Calculated properties

S–Rb pair (neutral atoms, isolated), lowest electronic state found, unrestricted calculation | scalar-relativistic r2SCAN | total spin squared ⟨S²⟩ at an interatomic distance of 0.2 Å: 0.75 | total spin squared ⟨S²⟩ at an interatomic distance of 0.25 Å: 0.75 | total spin squared ⟨S²⟩ at an interatomic distance of 0.3 Å: 0.75 | total spin squared ⟨S²⟩ at an interatomic distance of 0.35 Å: 0.75 | total spin squared ⟨S²⟩ at an interatomic distance of 0.4 Å: 0.75 | total spin squared ⟨S²⟩ at an interatomic distance of 0.45 Å: 0.75
bare Ru(0001) versus amorphous SiO2 with 4.1 OH per nm², initial uptake of tricarbonyl(1,3-cyclohexadiene)ruthenium with no inhibitor, precursor at 10 Pa | transition-state theory on rev-vdW-DF2//r2SCAN+rVV10 (no better than guessing on published processes) (remark: this method missed its lab check on sticking probabilities; first steps on ideal surfaces, not a film's selectivity; one patch of a glass that a learned potential made; the limits are for a further step that takes 1 s or no time; the slab has a lower form; this approach missed its lab check on selectivity; uptake on Ru(0001) may be too high; uptake on SiO2 may be too low) | lower limit of the common logarithm of the Ru(0001)-to-SiO$_2$ uptake-rate ratio at 150 °C: 5.1 | lower limit of the common logarithm of the Ru(0001)-to-SiO$_2$ uptake-rate ratio at 250 °C: 5.2 | lower limit of the common logarithm of the Ru(0001)-to-SiO$_2$ uptake-rate ratio at 350 °C: 5.3 | log10(uptake rate on Ru(0001) / uptake rate on SiO$_2$) at 150 °C, upper limit: 14.5 | log10(uptake rate on Ru(0001) / uptake rate on SiO$_2$) at 250 °C, upper limit: 14.6 | log10(uptake rate on Ru(0001) / uptake rate on SiO$_2$) at 350 °C, upper limit: 12.9
Ag (Fm-3m, no. 225), freestanding NW (wire axis ∥ [100], D = 0.87 nm), temperature 300 K, axial current flow, 14 atoms in the 1D unit cell | PBEsol + non-self-consistent spin-orbit coupling on rescaled r2SCAN geometries (remark: not checked against measurements) | conductance in the ballistic limit (Fermi energy shifted by -0.2 eV): 4.22 G₀ | conductance in the ballistic limit (Fermi energy shifted by -0.1 eV): 5.31 G₀ | conductance in the ballistic limit (Fermi energy shifted by +0.1 eV): 7.88 G₀ | conductance in the ballistic limit (Fermi energy shifted by +0.2 eV): 7.36 G₀
H atom elimination from BH$_2$Br upon gas-phase electron capture to leave the BHBr⁻ anion | r2SCAN-D4//ωB97X-D3(BJ) (remark: not checked against measurements) | thermodynamic threshold (T = 0 K): 3.56 eV
organosilicate glass (SiCOH) with one methyl group to three Si (modelled as Si30C10O55H30), reaction Si-CH3 + HCl → Si-Cl + CH4 of one molecule with one Si-CH3 bond, at one 1.83 Å bond picked as typical, with the attacked Si bonded to 3 O and 1 C, and the leaving C to 3 H and 1 Si at angles of 109°, 111° and 112° to the bond | PBE0-D3(BJ) on r2SCAN+rVV10 geometries (remark: barely checked against measurements; the glass is a bond-switching model; probably about 0.2 eV too low, to judge by coupled cluster on molecules) | TS energy (relative to the isolated molecule and bare glass): 1.85 eV | transition-state energy above the molecule's lowest state beside the bond: 2.08 eV
SiHCl3 adsorbed on hydroxylated wurtzite ZnO(10-10), with 3.0 terminal OH, 3.0 bridging OH and 3.0 H2O per nm², coverage 0.75 per nm², intact | RPBE-D3//r2SCAN+rVV10 (remark: not checked against measurements; at best metastable, as a reacted form is lower in r2SCAN+rVV10; a bond of the surface opens) | adsorption energy E$_{ads}$ (negative = exothermic): -0.67 eV
amorphous Ga-Zn oxide (Ga:Zn = 2:1), Zn atom (neighbours O at 1.96, 1.99, 2.08 and 2.32 Å; nearest metal Ga at 2.78 Å; 1.64 Å from the defect) at an O vacancy (charge +1; the missing O was bonded to 2 Ga and 1 Zn; nearest metals Zn at 1.6 Å, Ga at 1.7 Å, Ga at 2.7 Å, Ga at 3.2 Å and Ga at 3.5 Å) | HSE06 on r2SCAN geometries (remark: not checked against measurements; a learned potential made the glass; the isotropic part lacks core polarization; this form is never the stable one in HSE06) | isotropic HFCC of ⁶⁷Zn: 134 MHz | zinc-67 principal hyperfine parameter A of smallest magnitude: 126 MHz | ⁶⁷Zn hyperfine tensor eigenvalue of second-largest magnitude: 126 MHz | zinc-67 principal hyperfine parameter A of largest magnitude: 151 MHz
a-Ga-Zn-O (cation ratio Ga:Zn = 5:1), O atom (neighbours Ga at 1.84 Å (which has 4 O), Ga at 1.86 Å (3 O), Zn at 1.94 Å (4 O); 3.36 Å from the defect) at an O vacancy holding one H (charge 0; as H on metal; the missing O was bonded to 3 Ga; nearest metals Ga at 1.7 Å, Ga at 2.2 Å, Ga at 2.3 Å, Zn at 3.2 Å and Ga at 3.5 Å) | HSE06 on r2SCAN geometries (remark: not checked against measurements; a learned potential made the glass; this form is never the stable one in HSE06) | ¹⁷O isotropic hfcc: -72.2 MHz | principal value of A(¹⁷O) with the smallest magnitude: -62.0 MHz | intermediate-magnitude principal component of the oxygen-17 hyperfine interaction: -62.5 MHz | oxygen-17 principal hyperfine parameter A of largest magnitude: -92.2 MHz
[Sb(H$_2$PO$_4$)(OH)$_2$(H$_2$O)$_2$](aq), roughly square pyramidal, singlet, ligand bound by 1 phosphoryl O, protonated at phosphoryl O ×2; ligand, in any protonation state: phosphate | B3LYP-D4/C-PCM with no outer waters | harmonic wavenumber of the highest-frequency mode: 3837 cm-1
rutile TiO$_2$/GeO$_2$ (001) superlattice, period of 2 + 2 cation planes, relaxed to zero stress | DFT-LDA (remark: not checked against measurements) | energy with respect to 0.5 rutile TiO$_2$ + 0.5 rutile GeO$_2$: 131.1 meV per formula unit
clean Cu(111), (cyclopentadienyl)tris(dimethylamido)hafnium adsorbed on a full inhibitor layer of methanethiol (bound by MeSH → CH3S* + ½ H2; 6.1 per nm²), surface cell area 1.48 nm² | r2SCAN+rVV10 (remark: not checked against measurements) | adsorption energy of the intact molecule, negative when bound: -0.75 eV
adsorbed layer of Ni atoms on Si-terminated NiSi$_2$(111), supercell area of 1.15 nm² | RPBE//rev-vdW-DF2 (remark: not checked against measurements) | average formation energy per adsorbate at a coverage of 0.9 nm⁻², relative to bulk Ni: -0.40 eV | average formation energy per adsorbate at a coverage of 2.6 nm⁻², relative to bulk Ni: -0.42 eV
reaction Ir(CH3C(O)CHC(CH2)O)(acac)2* → Ir(acac)2* + CH3C(O)CHC(CH2)O* on Al/Ir-terminated IrAl(110), acac: acetylacetonate | harmonic transition-state theory on r2SCAN+rVV10//rev-vdW-DF2 (remark: the same calculation in rev-vdW-DF2 missed its lab check on barriers; the barrier may be far too high, as the path may not begin at the reactant's lowest pose; only an estimate, as no saddle converged) | log₁₀ of the forward rate constant k$_f$ (s⁻¹) at 200 °C: 9.1 | log₁₀ of the forward rate constant k$_f$ (s⁻¹) at 300 °C: 10.4 | log₁₀ of the forward rate constant k$_f$ (s⁻¹) at 400 °C: 11.4 | log10(k$_{rev}$/s⁻¹) at 300 °C, per site at unit coverages: 1.2
polar orthorhombic HfO$_2$ (space group 29) with cation-site Ca at 3.12% and compensating O vacancies on 1.56% of the O sublattice, unstressed, one Hf$_{31}$CaO$_{63}$ special quasi-random structure, single-domain, long axis labelled 1, positive 3 along the polarization relative to the fluorite parent phase | DFT-LDA (remark: not checked against measurements) | second-order elastic constant C44: 91 GPa | second-order elastic constant C55: 93 GPa | second-order elastic constant C66: 130 GPa
CoSi (P213), Pd on Co's site | RPBE + defect scattering theory (remark: not checked against measurements; only the initial slope, as a whole at.% may add far less; may not be converged with the cell's size) | residual resistivity per atomic percent in the dilute limit: 54.6 μΩ cm per at.%
an isolated pair of neutral B and Pd atoms, lowest electronic state found, positive if the Pd end is positive | scalar-relativistic r2SCAN | μ(R = 0.125 Å): 0.47 D | μ(R = 0.15 Å): 0.46 D | μ(R = 0.2 Å): -1.09 D | μ(R = 0.25 Å): 0.35 D | μ(R = 0.3 Å): 0.04 D | μ(R = 0.35 Å): -0.57 D
AlV$_2$C MAX phase, (10-10)-oriented single crystal, current direction [-12-10], completely diffuse boundary scattering at the surfaces | r2SCAN + a Boltzmann size-effect model (remark: not checked against measurements; its bulk resistivity comes from a calculation that missed its lab check) | ρ$_{film}$ (5 nm, 295 K): 22.5 μΩ cm | ρ$_{film}$ (10 nm, 295 K): 18.4 μΩ cm | ρ$_{film}$ (20 nm, 295 K): 16.1 μΩ cm
bare Si(100) p(2x2) slab with tilted dimers, one impact of a neutral 50 eV Ar atom, incident along the normal, aimed at a point 0.1 Å from the middle of the widest gap between the top atoms, on a line that passes 2.00 Å from Si 1.4 Å below the top and 0.10 Å from Si 2.7 Å below the top, slab at 0 K, depths below the host's highest atom, negative above it | r2SCAN molecular dynamics (remark: one trajectory, not a mean) | potential energy change at 0.8 fs: -0.02 eV | potential energy change at 5 fs: 0.05 eV | potential energy change at 9.2 fs: 0.38 eV | potential energy change at 13.4 fs: 1.57 eV | potential energy change at 17.7 fs: 5.16 eV | potential energy change at 22.3 fs: 12.72 eV
gas-phase dissociative ionization e⁻ + InMeF2 → InMeF⁺ + F + 2 e⁻ | r2SCAN-D4//ωB97X-D3(BJ) (remark: not checked against measurements) | thermodynamic threshold (T = 0 K): 11.96 eV
polar Pca2₁ phase of ZrO$_2$ with 6.25 cat.% Si, (111) film, -1% biaxial strain, Zr$_{30}$Si$_2$O$_{64}$ SQS cell, single domain, axis 1 = long axis, axis 3 ∥ P (fluorite reference) | DFT (PBEsol) (remark: not checked against measurements) | second-order elastic constant C11: 310 GPa | second-order elastic constant C22: 349 GPa | second-order elastic constant C33: 360 GPa | second-order elastic constant C23: 121 GPa | second-order elastic constant C13: 104 GPa | second-order elastic constant C12: 119 GPa
2L WS$_2$ (3R, AbA/BcB), compressed along the stacking direction at 2 GPa, stacking written bottom first, anions in caps | HSE06 on r2SCAN+rVV10 geometries (remark: not checked against measurements) | absolute Γ-point VBM position (referenced to the vacuum above): -5.633 eV | projected weight of the highest-energy valence band state on layer 1 from the bottom: 46 % | projected weight of the highest-energy valence band state on layer 2 from the bottom: 54 % | E$_C$(K) − E$_{vac}$,top: -3.905 eV | share of the CBM partial charge density in layer 1 from the bottom: 100 % | share of the CBM partial charge density in layer 2 from the bottom: 0.00 %
amorphous WO$_3$ with 4.1 × 10¹⁴ OH/cm² (model of W native oxide), reaction [C2H3O2]* + Ru(tmm)(CO)3 → [C2H3O2]Ru(tmm)(CO)2* + CO (Ru(tmm)(CO)3 = tricarbonyl(trimethylenemethane)ruthenium) at a full inhibitor layer of acetic acid (bound by AcOH + OH* → C2H3O2* + H2O; 3.4 per nm²), surface cell area 1.46 nm² | rev-vdW-DF2//r2SCAN+rVV10 (remark: not checked against measurements; an unconfirmed saddle; one patch of a glass that a learned potential made) | E$_{TS}$ relative to the separated reactants: 1.38 eV | activation energy from the adsorbed state: 2.02 eV
α-cristobalite SiO$_2$(101) slab with single (Q3) silanols at a coverage of 4.9 nm⁻², surface O atom (bonded to Si, and to Hf of the adsorbate; 0.4 Å below the adsorbate-free surface's top heavy atom) beside the adsorbed product of the step O-Hf(NEt2)3* → O-Hf(NEt2)(NEtCHMe)* + HNEt2 (earlier: Hf(NEt2)4 binds at O-H and loses NEt2 as HNEt2), coverage = 0.61/nm2 | r2SCAN+rVV10 (remark: the product may have lower forms) | interatomic distance between bonded O and Si atoms: 1.59 angstrom | oxygen–hafnium bond distance to the adsorbate: 2.00 angstrom
TiN(100) (clean surface), MoF6 adsorbed on a full inhibitor layer of ethanol (bound by EtOH → C2H5O* + ½ H2; 6.7 per nm²), less one molecule per cell,, surface cell area 1.78 nm² | r2SCAN+rVV10 | shortest distance from the molecule's F to the surface's Ti: 1.94 angstrom | height of the precursor Mo atom above the topmost heavy atom of the undisturbed layer: -1.3 angstrom | adsorbate net charge from Bader analysis: -1.62 e
Mo substituting for Ru at the Σ3 (112)[1-10] symmetric tilt grain boundary in CsCl-type RuAl, 1.15 solute atoms per nm² | r2SCAN + Landauer transport (remark: this method missed its lab check on pure metals' clean boundaries; may not be converged) | excess specific resistance relative to the clean boundary: 0.152 fΩ m² | resistance–area product (RA): 0.807 fΩ m² | mean probability of electron backscattering at the interface: 52.4 % | Landauer conductance divided by cross-sectional area: 0.6484 ×10¹⁵ S/m²
aqueous-phase scission of the indium–phosphorus bond in In(OH)$_2$(H$_2$O)-PH$_2$ (a molecular model for InP) by HF, microsolvated by 3 additional H2O, etchant at 1 M, associative route (new group binds the metal first), not the lowest identified | r2SCAN-D4/SMD//B3LYP-D4 (remark: this method missed its lab check; the metal has fewer neighbors than in many solids, so may react far more easily than its film; the metal may hold too few waters; ωB97M-V's barriers on metals are below measured ones) | Gibbs free energy barrier at 25 °C (largest rise from the reactants or any preceding minimum): 79.6 kJ mol⁻¹
amorphous phase of InGaZnO$_4$ (3 K/ps quench), O atom (bonded to 1 In and 3 Zn; 3.41 Å from the defect) at interstitial H (charge -1; as H on metal; nearest metals Zn at 1.6 Å, Zn at 1.7 Å, Ga at 2.7 Å, In at 2.9 Å and In at 3.3 Å) | LAK on r2SCAN geometries (remark: such values missed their lab check; a learned potential made the glass; usually not the lowest form at this charge) | ¹⁷O C_Q: -3.04 MHz
amorphous 1:3:6 indium-gallium-zinc oxide, Zn atom (neighbours O at 1.82, 1.89 and 1.97 Å; nearest metal Ga at 2.81 Å; 2.3 Å from the defect) at an O vacancy (charge +2; the missing O was bonded to 4 Zn; nearest metals Zn at 2.2 Å, Zn at 2.3 Å, Zn at 2.5 Å, Zn at 2.6 Å and Zn at 2.7 Å) | r2SCAN meta-GGA (remark: not checked against measurements; a learned potential made the glass; without the cell's charged background, about 0.2 eV higher per unit of positive charge; with the core hole its sign may differ) | initial-state Zn 1s core-level shift (CLS) from the mean Zn binding energy in the defect-free film: 1.43 eV | defect-induced initial-state shift in the Zn 1s binding energy of the same atom: 1.45 eV
a-HfO$_2$ (6.7 OH/nm²), reaction [C4H9O3P]H* + Ru(EtCp)2 → [C4H9O3P]Ru(EtCp)* + EtCpH (Ru(EtCp)2 = bis(ethylcyclopentadienyl)ruthenium) at a full inhibitor layer of butylphosphonic acid (bound by BuPO3H2 + OH* → PC4H10O3* + H2O; 3.3 per nm²), less one molecule per cell,, surface cell area 1.19 nm² | optB88-vdW//r2SCAN+rVV10 (remark: not checked against measurements; one patch of a glass that a learned potential made) | energy of the adsorbed products relative to the separated reactants: 0.28 eV | reaction energy from the separated reactants to the separated products: 1.18 eV
fourth transition state in the aqueous cleavage of the Si-O bond of Si(OSiH3)2F-OSiH3 (a cluster model of SiO2) by water, 3 further explicit waters, in pure water, associative path; at this point: Si-O breaks | ωB97M-V/SMD//B3LYP-D4 | Wiberg bond index (WBI) for the Si-O bond to the departing group: 0.19 | IAO partial charge of the central Si: 1.96 e | IAO charge on the leaving O: -0.87 e
conversion of HF and SiHCl(SiH$_3$)$_2$ to HCl and SiHF(SiH$_3$)$_2$ in an aqueous medium, 1 M undissociated species in pure water, implicit solvent only | r2SCAN-D4/SMD//B3LYP-D4 (remark: checked against only a few measurements; the continuum hydrates HF too weakly) | ΔG of reaction (25 °C): -17.1 kJ mol⁻¹
GaSb (F-43m, no. 216), interstitial Li atom at a coherent twin interface on the (111) plane, ortho-twin, in the +1 charge state | r2SCAN meta-GGA | QTAIM charge of Li at the energetically most favorable site in the fault: 0.88 e | shortest interatomic distance from Li at its lowest-energy position in the fault: 2.744 angstrom | Bader charge of Li far from the fault: 0.88 e | Li nearest-neighbour distance far from the fault plane: 2.745 angstrom